Relaxed structures from a DFT study of these cases:
- a Ga dangling bond (backed by three As) with Ge in place of the Ga near the interface of Al2O3 on In0.5Ga0.5As(110)
- a Ga dangling bond (backed by three As) near the interface of Al2O3 on In0.5Ga0.5As(110)

They can include metastable forms and reference structures, such as a clean host or a free molecule. Learned potentials proposed many of the starting structures, and made any amorphous part.

A periodic cell (Al60As54Ga29GeH3In24O90), relaxed in r2SCAN:
261
Lattice="11.849 0 0 0 12.4576 0 0.4713 -0.3127 30.4117" pbc="T T T"
As 1.697 4.157 0.132
Ge 3.353 6.186 0.235
As 1.674 8.199 0.173
As 7.354 8.266 0.172
As 1.631 12.441 0.296
As 7.811 4.151 0.434
Ga 9.066 1.908 0.651
Ga 8.89 6.461 0.662
Ga 8.931 10.032 0.726
Ga 2.736 10.296 0.792
As 7.725 12.286 0.797
Ga 2.766 2.1 0.851
H 8.535 12.3 2.077
In 0.243 4.141 2.335
In 0.295 8.216 2.415
In 6.108 4.176 2.495
As 4.406 6.168 2.544
As 10.445 6.204 2.545
In 6.05 8.21 2.458
In 0.163 12.363 2.483
As 10.492 2.044 2.622
As 4.456 2.12 2.614
As 10.452 10.237 2.63
As 4.403 10.261 2.59
In 5.843 12.4 2.692
Ga 9.003 2.021 4.639
As 1.695 4.118 4.565
As 7.663 4.11 4.611
Ga 9.042 6.187 4.624
As 1.741 8.225 4.609
As 7.634 8.238 4.572
Ga 8.996 10.313 4.644
As 1.728 12.4 4.61
Ga 3.065 2.054 4.686
Ga 3.118 6.159 4.652
Ga 3.072 10.311 4.678
As 7.606 12.402 4.661
In 0.124 -0.049 6.685
As 4.445 2.032 6.746
As 10.365 2.018 6.71
In 0.115 4.096 6.662
In 6.067 4.097 6.709
As 4.459 6.16 6.72
As 10.37 6.172 6.71
In 0.113 8.248 6.665
In 6.059 8.235 6.681
As 4.466 10.32 6.71
As 10.368 10.332 6.696
In 6.046 -0.045 6.77
As 1.713 -0.054 8.772
As 7.651 -0.048 8.833
Ga 3.066 2.034 8.815
Ga 9.019 2.023 8.803
As 1.694 4.1 8.768
As 7.652 4.092 8.802
Ga 3.068 6.173 8.764
Ga 9.016 6.171 8.797
As 7.658 8.247 8.765
As 1.703 8.251 8.752
Ga 3.077 10.323 8.754
Ga 9.012 10.332 8.768
As 4.453 6.163 10.806
In 6.052 8.232 10.84
As 4.476 10.321 10.782
As 10.358 10.331 10.832
In 11.972 -0.051 10.861
In 6.033 -0.034 10.905
As 4.43 2.026 10.896
As 10.364 2.024 10.889
In 6.048 4.088 10.886
In 11.977 4.087 10.883
As 10.377 6.167 10.881
In 11.971 8.256 10.851
Ga 8.911 10.352 12.841
As 1.758 -0.089 12.921
As 1.761 4.09 12.948
Ga 3.109 6.17 12.864
As 7.612 8.228 12.945
As 1.755 8.254 12.9
Ga 3.157 10.319 12.851
As 7.584 -0.014 13.01
Ga 3.11 2.004 13.009
Ga 8.978 2.029 12.964
As 7.603 4.108 13.007
Ga 8.993 6.169 12.951
As 10.261 10.29 14.85
In 11.851 -0.115 14.862
In 11.941 8.323 14.934
As 4.568 10.389 14.867
As 10.452 2.046 14.969
In 12.04 4.1 15.039
As 4.375 6.164 14.976
As 10.428 6.169 14.99
In 6 8.215 15.035
In 5.998 4.085 15.121
As 4.448 1.996 15.151
In 6.228 -0.009 15.306
Ga 2.611 6.46 16.685
Ga 3.016 10.316 16.734
As 1.602 -0.088 16.923
Ga 8.918 10.271 16.918
Ga 2.796 2.031 17.015
As 7.915 3.842 16.982
Ga 9.016 6.031 17.005
As 1.376 8.489 17.143
As 7.57 8.068 17.163
Ga 9.578 1.785 17.289
As 1.499 4.262 17.323
As 7.808 -0.015 17.438
H 3.981 10.434 17.984
H 7.164 3.978 18.292
O 3.585 6.634 18.324
O 10.327 9.981 18.28
O 10.806 2.808 18.448
O 3.397 1.44 18.898
O 9.973 5.537 18.853
O 10.456 0.474 19.041
O 4.977 4.054 19.136
Al 11.333 4.423 19.083
Al 10.979 11.336 19.198
Al 2.098 0.134 19.287
Al 3.784 5.273 19.396
Al 3.858 7.837 19.578
Al 7.035 8.432 19.609
O 5.158 9.017 19.576
Al 9.736 9.092 19.716
O 8.043 9.863 19.678
O 0.786 11.171 19.731
O 8.759 7.651 19.873
Al 11.158 1.811 19.96
Al 4.019 2.671 19.992
O 6.261 11.552 20.067
O 2.774 4.072 20.236
O 1.099 1.353 20.272
Al 8.997 6.016 20.25
Al 4.849 10.602 20.329
O 3.193 11.272 20.252
O 5.93 2.285 20.414
Al 6.24 4.002 20.391
O 0.711 5.693 20.418
O 2.293 8.357 20.351
O 7.344 5.376 20.533
O 4.514 6.486 20.523
Al 1.879 10.099 20.538
O 10.934 3.596 20.735
O 11.282 8.531 20.662
Al 6.308 0.661 20.76
O 10.063 10.732 20.759
Al 8.096 11.187 20.76
Al 0.783 7.385 20.898
O 8.039 0.513 21.11
O 6.691 7.935 21.385
Al 1.659 4.604 21.499
Al 5.932 6.309 21.603
O 10.661 1.185 21.693
O 3.542 2.131 21.678
Al 1.851 1.773 21.801
O 5.446 4.486 21.92
O 9.821 5.92 21.873
Al 11.17 9.941 21.971
O 5.237 0.397 22.082
O 4.968 10.17 22.104
Al 9.001 1.397 22.235
Al 10.206 4.187 22.245
O 1.18 9.955 22.155
O 7.752 10.47 22.391
O 1.133 3.19 22.53
Al 6.448 9.24 22.543
O 8.734 3.133 22.611
O 2.62 5.428 22.725
O 0.564 7.072 22.713
O 1.408 0.486 22.965
Al 4.814 1.958 23
Al 10.622 7.141 23.003
Al 11.46 0.41 23.062
O 5.193 6.585 23.173
O 10.41 8.869 23.175
Al 4.75 11.59 23.24
Al 4.324 5.016 23.344
O 11.025 11.23 23.297
O 8.928 0.424 23.716
O 11.124 4.375 23.73
Al 1.956 9.652 23.717
O 2.886 8.17 23.828
O 6.443 1.952 23.894
Al 1.956 6.61 23.918
Al 7.948 11.369 23.945
O 4.266 3.403 24.05
Al 7.581 3.292 24.116
O 3.199 10.882 24.139
O 4.082 0.721 24.165
O 6.132 8.728 24.18
O 6.25 11.671 24.194
Al 0.461 2.983 24.311
O 11.173 1.547 24.375
Al 4.523 7.642 24.405
Al 2.338 0.551 24.493
O 10.119 6.704 24.627
Al 10.706 10.024 24.596
O 6.897 4.739 24.669
O 3.601 6.017 24.917
O 0.686 9.666 24.911
O 2.054 2.225 24.968
O 8.851 10.256 24.956
Al 9.494 1.267 25.234
Al 5.997 0.651 25.28
Al 11.228 5.327 25.27
O 8.812 2.912 25.351
O 0.901 6.389 25.394
Al 3.687 2.777 25.585
O 12.087 3.832 25.871
Al 6.548 8.51 25.899
O 2.046 -0.211 26.048
O 7.715 0.459 25.967
Al 3.321 11.02 25.979
O 7.515 7.009 26.072
O 4.813 8.178 26.126
Al 9.266 7.026 26.16
O 5.018 1.8 26.343
Al 6.837 5.311 26.299
O 4.929 11.464 26.313
O 10.764 10.317 26.368
Al 3.778 5.603 26.649
O 2.991 3.98 26.745
O 10.189 5.64 26.767
O 2.514 9.704 26.828
Al 0.646 9.943 26.768
Al 8.976 10.096 26.786
O 10.081 1.411 26.883
O 7.129 9.818 26.928
O 5.367 5.448 27.111
Al 1.176 6.816 27.143
Al 8.98 3.049 27.155
Al 1.32 3.665 27.271
O 9.444 8.367 27.286
O 2.895 6.958 27.433
O 7.729 4.309 27.485
Al 3.731 8.562 27.522
O 12.142 8.274 27.584
Al 7.918 0.337 27.734
Al 5.752 10.732 27.7
Al 1.755 0.31 27.834
O 0.941 1.968 27.827
O 0.736 5.271 27.954
O 0.491 11.45 27.962
O 9.072 11.462 27.982
Al 4.962 1.215 28.091
O 3.395 0.553 28.241
Al 11.082 1.848 28.246
O 6.279 -0.123 28.306
O 8.033 1.99 28.274
O 10.4 3.499 28.319
Al 10.85 5.203 28.357
O 4.732 9.579 28.49
Al 10.657 8.249 28.623
Al 10.72 11.475 28.792
Al 6.949 3.324 28.86
O 5.423 2.58 29.032
O 10.508 6.603 29.354
O 10.695 0.702 29.506
O 10.581 9.806 29.492

A periodic cell (Al60As54Ga29GeH3In24O90, charge +1, net moment 1 μB), relaxed in r2SCAN:
261
Lattice="11.849 0 0 0 12.4576 0 0.4713 -0.3127 30.4117" pbc="T T T"
As 1.696 4.123 0.181
As 1.667 8.203 0.212
As 7.369 8.255 0.158
As 1.645 12.419 0.305
As 7.836 4.137 0.422
Ga 9.093 1.89 0.623
Ge 3.101 6.171 0.588
Ga 8.91 6.452 0.643
Ga 8.948 10.03 0.702
Ga 2.793 10.308 0.828
As 7.745 12.275 0.794
Ga 2.821 2.054 0.879
H 8.559 12.292 2.072
In 0.229 4.122 2.413
In 6.164 4.123 2.491
As 10.443 6.188 2.548
In 0.272 8.204 2.489
In 6.108 8.236 2.458
In 0.198 12.345 2.507
As 10.504 2.012 2.611
As 4.486 2.102 2.642
As 4.485 6.159 2.621
As 10.458 10.238 2.619
As 4.433 10.253 2.622
In 5.883 12.388 2.706
Ga 9.025 2.01 4.65
As 1.71 4.1 4.6
As 7.68 4.098 4.625
Ga 9.053 6.173 4.641
As 1.757 8.218 4.638
As 7.652 8.226 4.588
As 1.745 12.388 4.634
Ga 3.086 2.036 4.716
Ga 3.105 6.146 4.713
Ga 3.091 10.306 4.71
Ga 9.018 10.299 4.656
As 7.633 12.389 4.673
In 0.135 -0.06 6.71
As 10.377 2.005 6.718
In 0.12 4.085 6.701
In 6.082 4.08 6.73
As 4.482 6.15 6.739
As 10.38 6.161 6.72
In 0.12 8.236 6.7
In 6.075 8.229 6.702
As 4.484 10.312 6.728
As 10.382 10.321 6.704
In 6.067 -0.056 6.786
As 4.462 2.018 6.763
As 1.725 -0.063 8.787
As 7.663 -0.058 8.845
Ga 3.076 2.022 8.835
Ga 9.028 2.013 8.817
As 1.708 4.09 8.787
As 7.664 4.082 8.814
Ga 3.075 6.163 8.786
Ga 9.025 6.161 8.814
As 1.718 8.242 8.769
As 7.671 8.237 8.776
Ga 3.088 10.316 8.774
Ga 9.022 10.323 8.781
As 4.465 6.154 10.814
As 4.486 10.312 10.792
As 10.368 10.322 10.837
In 11.979 -0.058 10.877
In 6.04 -0.043 10.919
As 4.44 2.017 10.905
As 10.372 2.016 10.895
In 6.056 4.079 10.9
In 11.983 4.078 10.901
As 10.386 6.159 10.887
In 6.059 8.224 10.853
In 11.978 8.248 10.869
Ga 8.915 10.346 12.846
As 1.765 -0.095 12.927
Ga 3.113 6.163 12.872
As 1.763 8.248 12.909
As 7.619 8.222 12.949
Ga 3.16 10.313 12.86
As 7.592 -0.02 13.015
Ga 3.114 1.997 13.019
Ga 8.982 2.024 12.972
As 1.768 4.084 12.955
As 7.609 4.102 13.014
Ga 8.998 6.162 12.958
As 10.266 10.286 14.849
In 11.852 -0.119 14.863
In 11.942 8.32 14.94
As 4.573 10.385 14.87
As 10.455 2.041 14.97
In 12.041 4.095 15.043
As 4.38 6.159 14.977
As 10.433 6.165 14.99
In 6.001 8.211 15.036
In 6.002 4.08 15.13
As 4.452 1.993 15.152
In 6.227 -0.013 15.309
Ga 2.611 6.462 16.682
Ga 3.019 10.317 16.734
As 1.605 -0.088 16.917
Ga 8.917 10.267 16.914
Ga 2.796 2.032 17.012
As 7.92 3.835 16.98
Ga 9.015 6.027 17.001
As 1.379 8.491 17.146
As 7.572 8.066 17.157
Ga 9.584 1.772 17.293
As 1.503 4.263 17.321
As 7.808 -0.02 17.433
H 3.984 10.444 17.983
H 7.167 3.975 18.288
O 3.587 6.639 18.318
O 10.328 9.983 18.274
O 10.808 2.811 18.437
O 9.974 5.542 18.841
O 3.397 1.442 18.891
O 10.456 0.479 19.026
O 4.978 4.057 19.127
Al 11.333 4.426 19.071
Al 10.978 11.34 19.19
Al 2.098 0.136 19.279
Al 3.786 5.276 19.387
Al 3.858 7.84 19.573
Al 7.035 8.437 19.6
O 5.159 9.018 19.569
Al 9.735 9.097 19.71
O 8.043 9.867 19.674
O 0.784 11.176 19.724
Al 11.157 1.816 19.949
O 8.758 7.655 19.859
Al 4.02 2.675 19.982
O 6.26 11.555 20.06
O 2.777 4.076 20.231
Al 8.996 6.022 20.235
O 3.193 11.277 20.248
O 1.096 1.357 20.261
O 2.293 8.362 20.348
Al 4.847 10.604 20.318
O 5.927 2.29 20.411
Al 6.242 4.006 20.382
O 0.712 5.699 20.414
O 7.344 5.381 20.522
O 4.513 6.488 20.518
Al 1.879 10.105 20.53
O 10.93 3.602 20.724
O 11.275 8.533 20.664
Al 6.306 0.665 20.75
O 10.063 10.741 20.753
Al 8.095 11.193 20.752
Al 0.783 7.391 20.89
O 8.037 0.52 21.101
O 6.694 7.939 21.376
Al 1.662 4.612 21.49
Al 5.936 6.313 21.592
O 10.656 1.192 21.681
O 3.543 2.132 21.668
Al 1.851 1.779 21.784
O 5.453 4.489 21.916
O 9.817 5.931 21.86
Al 11.166 9.949 21.965
O 5.242 0.402 22.079
O 1.175 9.963 22.147
O 4.97 10.174 22.097
Al 8.997 1.407 22.225
Al 10.199 4.197 22.227
O 7.751 10.478 22.386
O 1.136 3.195 22.518
Al 6.451 9.244 22.531
O 8.728 3.144 22.606
O 2.622 5.433 22.722
O 0.563 7.08 22.709
Al 11.459 0.418 23.047
O 1.408 0.497 22.955
Al 4.816 1.966 22.984
Al 10.618 7.153 22.985
O 5.195 6.591 23.162
O 10.409 8.88 23.176
Al 4.754 11.594 23.231
Al 4.329 5.021 23.333
O 11.024 11.24 23.295
O 8.921 0.434 23.707
O 11.122 4.384 23.707
Al 1.953 9.657 23.704
O 2.885 8.176 23.826
O 6.442 1.961 23.888
Al 1.955 6.617 23.905
Al 7.945 11.376 23.937
O 4.263 3.407 24.037
Al 7.575 3.306 24.11
O 3.197 10.889 24.125
O 4.084 0.734 24.163
O 6.136 8.733 24.171
O 6.246 11.676 24.198
Al 0.456 2.991 24.282
O 11.171 1.556 24.359
Al 4.526 7.649 24.39
Al 2.339 0.562 24.478
O 10.113 6.708 24.61
Al 10.707 10.035 24.593
O 6.87 4.736 24.688
O 3.612 6.024 24.914
O 0.688 9.676 24.908
O 2.047 2.233 24.971
O 8.853 10.271 24.956
Al 9.498 1.279 25.216
Al 11.221 5.336 25.245
Al 6.002 0.672 25.263
O 8.81 2.922 25.344
O 0.903 6.39 25.386
Al 3.691 2.777 25.569
O 12.071 3.838 25.844
Al 6.549 8.515 25.888
O 2.053 -0.203 26.035
O 7.71 0.472 25.963
Al 3.316 11.016 25.957
O 7.509 7.009 26.07
Al 9.26 7.027 26.141
O 4.815 8.182 26.115
O 5.017 1.804 26.343
Al 6.824 5.316 26.315
O 4.913 11.456 26.324
O 10.767 10.316 26.376
Al 3.787 5.611 26.64
O 2.999 3.986 26.73
O 10.193 5.649 26.753
O 2.514 9.706 26.822
Al 0.651 9.943 26.76
Al 8.972 10.099 26.779
O 10.088 1.415 26.867
O 7.126 9.818 26.928
Al 8.976 3.047 27.145
Al 1.182 6.809 27.131
Al 1.321 3.666 27.211
O 5.365 5.468 27.154
O 9.442 8.365 27.272
O 2.898 6.959 27.441
O 7.724 4.305 27.49
Al 3.736 8.564 27.502
O 12.155 8.269 27.589
Al 7.906 0.333 27.725
Al 5.744 10.726 27.701
Al 1.758 0.329 27.794
O 0.946 1.99 27.826
O 0.747 5.255 27.944
O 0.503 11.464 27.954
O 9.069 11.465 27.978
Al 4.957 1.215 28.087
Al 11.082 1.856 28.226
O 6.271 -0.127 28.308
O 3.379 0.582 28.26
O 8.041 1.982 28.272
O 10.396 3.503 28.312
Al 10.856 5.202 28.334
O 4.727 9.567 28.497
Al 10.655 8.246 28.6
Al 10.723 11.477 28.764
Al 6.955 3.309 28.855
O 5.426 2.572 29.043
O 10.519 6.599 29.344
O 10.707 0.707 29.492
O 10.593 9.805 29.475

A periodic cell (Al60As54Ga29GeH3In24O90, charge +2), relaxed in r2SCAN:
261
Lattice="11.849 0 0 0 12.4576 0 0.4713 -0.3127 30.4117" pbc="T T T"
As 7.372 8.251 0.145
As 1.725 4.135 0.231
As 1.692 8.159 0.259
As 1.668 12.396 0.305
As 7.845 4.126 0.409
Ga 9.107 1.878 0.594
Ga 8.912 6.443 0.622
Ga 8.956 10.027 0.677
Ga 2.85 10.308 0.849
As 7.759 12.267 0.796
Ga 2.876 2.017 0.898
Ge 2.848 6.152 0.977
H 8.581 12.287 2.07
In 0.192 4.11 2.488
In 6.21 4.066 2.489
In 6.154 8.273 2.458
In 0.235 12.33 2.52
As 10.512 1.98 2.595
As 10.418 6.175 2.552
In 0.23 8.188 2.567
As 10.462 10.244 2.603
As 4.508 2.083 2.675
As 4.552 6.15 2.656
As 4.453 10.25 2.656
In 5.918 12.376 2.722
As 1.716 4.086 4.629
As 7.687 4.085 4.641
As 7.66 8.218 4.604
Ga 3.095 2.02 4.747
Ga 9.043 2.002 4.661
Ga 9.051 6.162 4.663
As 1.763 8.215 4.668
Ga 3.099 10.305 4.743
Ga 9.036 10.288 4.667
As 1.751 12.38 4.657
As 7.655 12.38 4.688
Ga 3.087 6.137 4.763
In 0.137 -0.068 6.736
As 10.381 1.997 6.729
In 0.117 4.077 6.739
As 10.38 6.153 6.732
In 0.118 8.228 6.737
In 6.082 8.23 6.723
As 4.491 10.308 6.747
As 10.387 10.313 6.715
In 6.078 -0.064 6.803
As 4.468 2.007 6.782
In 6.088 4.064 6.751
As 4.496 6.144 6.753
As 1.726 -0.07 8.803
Ga 9.026 2.007 8.836
As 1.712 4.083 8.807
As 7.665 4.076 8.829
Ga 3.072 6.156 8.805
Ga 9.024 6.154 8.833
As 1.722 8.237 8.789
As 7.673 8.231 8.79
Ga 3.088 10.312 8.796
Ga 9.022 10.317 8.797
As 7.666 -0.065 8.859
Ga 3.077 2.013 8.858
As 4.467 6.149 10.822
As 4.486 10.308 10.805
As 10.368 10.317 10.845
In 11.975 -0.062 10.895
In 6.038 -0.047 10.936
As 4.439 2.012 10.917
As 10.37 2.011 10.906
In 6.054 4.072 10.919
In 11.978 4.073 10.922
As 10.384 6.154 10.897
In 6.057 8.22 10.869
In 11.974 8.242 10.889
As 1.763 -0.098 12.936
Ga 3.108 6.159 12.882
As 1.761 8.244 12.92
Ga 3.154 10.31 12.873
Ga 8.908 10.342 12.854
As 7.59 -0.024 13.024
Ga 3.109 1.994 13.031
Ga 8.975 2.021 12.988
As 1.766 4.08 12.965
As 7.605 4.099 13.025
Ga 8.992 6.158 12.97
As 7.616 8.219 12.958
In 11.844 -0.121 14.868
In 11.93 8.316 14.947
As 10.259 10.284 14.852
As 4.566 10.382 14.877
As 10.449 2.038 14.979
As 4.377 6.158 14.982
As 10.426 6.161 14.994
In 5.994 8.21 15.045
In 6 4.082 15.148
In 12.033 4.092 15.053
As 4.449 1.995 15.155
In 6.215 -0.015 15.315
Ga 2.604 6.469 16.683
Ga 3.005 10.316 16.738
As 1.601 -0.084 16.912
Ga 8.906 10.264 16.914
Ga 2.789 2.037 17.009
As 7.92 3.826 16.989
Ga 9.006 6.023 17.004
As 1.364 8.492 17.149
As 7.565 8.065 17.159
Ga 9.592 1.75 17.312
As 1.502 4.27 17.321
As 7.797 -0.025 17.431
H 3.969 10.438 17.986
H 7.165 3.979 18.295
O 3.582 6.652 18.316
O 10.32 9.99 18.273
O 10.809 2.821 18.433
O 9.969 5.549 18.836
O 3.393 1.45 18.882
O 10.455 0.492 19.006
O 4.973 4.069 19.117
Al 11.333 4.437 19.065
Al 10.971 11.349 19.183
Al 2.096 0.142 19.273
Al 3.781 5.288 19.382
Al 3.852 7.851 19.574
Al 7.027 8.447 19.599
O 5.153 9.029 19.574
Al 9.727 9.105 19.708
O 8.037 9.876 19.676
O 0.777 11.186 19.719
Al 11.159 1.827 19.942
O 8.75 7.664 19.853
Al 4.018 2.685 19.969
O 6.253 11.564 20.061
O 2.773 4.085 20.225
Al 8.989 6.032 20.227
O 3.186 11.289 20.25
O 1.094 1.364 20.253
O 2.287 8.375 20.347
Al 4.841 10.615 20.322
O 5.922 2.3 20.4
Al 6.238 4.017 20.37
O 0.707 5.711 20.409
O 7.337 5.392 20.519
O 4.508 6.496 20.516
Al 1.871 10.117 20.527
Al 6.305 0.677 20.741
O 10.936 3.61 20.718
O 11.262 8.541 20.669
O 10.057 10.757 20.75
Al 8.088 11.204 20.751
Al 0.777 7.403 20.884
O 8.035 0.532 21.09
O 6.69 7.949 21.376
Al 1.657 4.622 21.482
Al 5.934 6.322 21.586
O 10.653 1.197 21.669
O 3.543 2.136 21.654
Al 1.852 1.786 21.773
O 5.449 4.493 21.911
O 9.812 5.943 21.851
Al 11.155 9.961 21.964
O 5.255 0.419 22.084
O 1.163 9.976 22.143
O 4.966 10.191 22.103
Al 8.995 1.418 22.215
Al 10.198 4.211 22.212
O 7.743 10.492 22.389
O 1.141 3.2 22.511
Al 6.445 9.254 22.529
O 8.73 3.157 22.598
O 2.615 5.443 22.717
O 0.558 7.095 22.706
O 1.406 0.506 22.946
Al 11.459 0.425 23.033
Al 4.814 1.985 22.968
Al 10.611 7.167 22.973
O 5.192 6.599 23.157
O 10.401 8.893 23.181
Al 4.756 11.613 23.235
Al 4.322 5.031 23.322
O 11.018 11.252 23.298
O 8.911 0.449 23.701
O 11.124 4.396 23.689
Al 1.944 9.668 23.695
O 2.879 8.19 23.827
O 6.446 1.99 23.88
Al 1.949 6.629 23.897
Al 7.94 11.388 23.936
O 4.257 3.417 24.029
Al 7.585 3.332 24.098
O 3.181 10.911 24.116
O 4.083 0.757 24.157
O 6.131 8.744 24.17
O 6.242 11.699 24.218
O 11.167 1.566 24.343
Al 0.453 2.998 24.261
Al 4.522 7.656 24.383
Al 2.34 0.563 24.465
O 10.105 6.713 24.598
Al 10.702 10.048 24.596
O 6.869 4.748 24.692
O 3.609 6.034 24.911
O 0.684 9.689 24.91
O 2.039 2.234 24.974
O 8.85 10.289 24.963
Al 6.034 0.728 25.235
Al 9.503 1.295 25.202
Al 11.213 5.344 25.226
O 8.814 2.937 25.337
O 0.899 6.394 25.382
Al 3.69 2.772 25.553
O 12.056 3.842 25.824
Al 6.544 8.519 25.884
Al 3.298 11.005 25.946
O 2.051 -0.196 26.028
O 7.714 0.498 25.962
O 7.502 7.012 26.073
Al 9.253 7.027 26.127
O 4.814 8.179 26.114
O 5.021 1.803 26.34
Al 6.816 5.32 26.32
O 4.883 11.412 26.349
O 10.764 10.313 26.39
Al 3.789 5.614 26.631
O 3.003 3.987 26.718
O 10.194 5.655 26.743
O 2.504 9.698 26.824
Al 0.649 9.938 26.759
Al 8.962 10.098 26.78
O 10.094 1.423 26.854
O 7.12 9.812 26.94
Al 8.97 3.045 27.137
Al 1.183 6.801 27.123
Al 1.319 3.666 27.165
O 5.361 5.469 27.17
O 9.436 8.362 27.266
O 2.897 6.956 27.448
O 7.716 4.298 27.491
Al 3.736 8.561 27.492
O 12.162 8.262 27.601
Al 7.891 0.329 27.719
Al 5.727 10.709 27.714
Al 1.756 0.345 27.765
O 0.948 2.011 27.832
O 0.752 5.241 27.937
O 0.51 11.475 27.953
O 9.06 11.468 27.976
Al 4.951 1.207 28.079
Al 11.081 1.865 28.213
O 6.26 -0.136 28.308
O 3.36 0.612 28.276
O 8.042 1.975 28.273
O 10.386 3.505 28.312
Al 10.858 5.2 28.317
O 4.715 9.542 28.526
Al 10.648 8.241 28.585
Al 10.722 11.478 28.738
Al 6.95 3.296 28.847
O 5.423 2.557 29.053
O 10.52 6.593 29.339
O 10.711 0.71 29.48
O 10.597 9.804 29.462
